First-principles data

Ag2Sc2Se3Sr2Te3 (Amm2); r2SCANh; optical transition energy (median) 4.867 eV
Ge4NiPt3Ti4 (Amm2), Sb substituting for Ge (Sb_Ge) (next to 4 Pt), sublattice concentration 1/8; GGA-PBEsol; substitution energy 0.88 eV
BiCl6CsPb (P312), (11-20) face, thickness t = 7.3 Å; GGA-PBEsol; ionisation energy 6.75 eV
HgSSeZn (R3m), neutral vacancy on the S sublattice (V_S), vs. pure elements, 28 atoms/cell; r²SCAN; E_form 1.77 eV
Ta3NbO10 (Pm); GGA-PBEsol; ΔEf -2.78 eV/atom
AsCsPb (R3m), (010) face, thickness t = 6.5 Å; HSE06; surface energy 0.26 J m⁻²
Al6Co2Ni3Ru (Pmm2); HSE06; calculated Eg 0.00 eV
Pd2AuCu2 (Cmcm); SevenNet-0 (machine-learned potential); ΔEf -0.11 eV/atom
Zn16CS15 (P3m1); r²SCAN; lattice parameter a 7.563 Å; c lattice constant 12.33 Å
Pt2S3Se (C2/m), nanosheet, 2-layer slab; HSEsol; calculated Eg 1.71 eV
Cr2V3W3 (Immm); GGA-PBEsol; Debye temperature from elastic wave velocities 402.5 K
MgPdY (P-62m), (10-10) face, thickness t = 19.2 Å; GGA-PBEsol; surface energy 1.25 J m⁻²
Ge3Si2Sn (C2221); PET-OMat-S (machine-learned potential); ΔEf 0.06 eV/atom
AuPt2Zn6 (C2/m), (010) face, thickness t = 3.8 Å; HSE12s; density of electronic states g(E) within roughly 0.2 eV on either side of the Fermi level 0.270 states/eV per atom
Au12AgIn3 (Amm2), neutral Au-on-In antisite (site 2 of 2), 32-atom cell; r2SCAN+SOC; density of electronic states g(E) within roughly 0.4 eV on either side of the Fermi level 0.299 states/eV per atom
Al3GaIn4P8 (Cm), neutral P antisite on the In site (P_In) (site 2 of 3), vs. pure elements, 32 atoms/cell; BEEF-vdW (remark: doubtful: it includes the strain energy of another functional's geometry); E_form 1.95 eV
Br2KLi (Cmcm), (010) face, thickness t = 7.2 Å; HSE06; ionisation energy 7.36 eV
As4GaIn3 (P-4m2), Ge substituting for In (Ge_In) (site 3 of 3), sublattice concentration 1/12; r²SCAN; lattice parameter a 4.237 Å; c lattice constant 23.98 Å; mean dopant–neighbour distance over the 4 closest atoms 2.514 Å; relative change in mean atomic volume -0.382 %
gamma-Mg2O4Si, Mo substituting for Si (Mo_Si), sublattice concentration 1/8; PBEsol+SOC; total spin magnetic moment of the cell 2 Bohr magnetons; largest on-site spin moment 1.548 Bohr magnetons; max. abs. orbital moment on a single atom 0.105 Bohr magnetons
chalcopyrite AgAlSe2 (I-42d), Ru substituting for Ag, 1 in 10; r2SCAN+D3(BJ); total spin magnetic moment of the cell 3 Bohr magnetons; largest on-site spin moment 2.234 Bohr magnetons
Sc5ZrIn4 (P4/mmm); MS1 (remark: doubtful: it includes the strain energy of another functional's geometry); ΔEf -0.44 eV/atom
NiRu5 (R32), (10-10) face, thickness t = 4.0 Å; r²SCAN; vacuum work function 4.41 eV
O6Ta2V (P42/mnm), Ti substituting for Ta (Ti_Ta), sublattice concentration 1/8; PBE0 (remark: not the ground state; doubtful); calculated largest spacing between adjacent energy levels near the Fermi level 0.728 eV; calculated highest occupied to lowest unoccupied eigenvalue gap 0.000 eV
O4Sn3Zn (Amm2), nanosheet, 2-layer slab; BEEF-vdW; hole effective mass (harmonic mean over directions) 1.209 m_0
SeSn (P21/m); r2SCAN+rVV10; average spacing between adjacent layers 5.835 Å
Co2Ge2TiZr3 (Pm); r²SCAN; ΔEf -0.56 eV/atom
Hf2InTe4 (P2/m); BLYP; density of electronic states g(E) within roughly 0.4 eV on either side of the Fermi level 0.463 states/eV per atom
C5Hf3Zr2 (I4/mmm), (110) face, thickness t = 9.3 Å; HSE06; calculated Eg 0.00 eV
ScSnSr (P4/nmm), (100) face, thickness t = 7.2 Å; HSE06; vacuum work function 3.13 eV
AsIn3S3 (Cm), (010) face, thickness t = 4.0 Å; r²SCAN (remark: doubtful); CBM depth below vacuum 4.22 eV
Sc2ZnO4 (Fd-3m), In substituting for Zn, 1 in 4; DD-PBE0 (remark: doubtful); total spin magnetic moment of the cell 0.500 Bohr magnetons; largest on-site spin moment 0.191 Bohr magnetons
SrCaU2O8 (P2/m); HISS+SOC; calculated Eg 4.17 eV